At the SevenNet-0 (machine-learned potential) level, Y3Cu4Si2Ge2 (Cm) shows a mean atomic volume of 17 Å³/atom. According to PET-OMat-S (machine-learned potential), hexagonal Fe5 Mn1 (P6/mmm) has a mean atomic volume of 11 Å³/atom.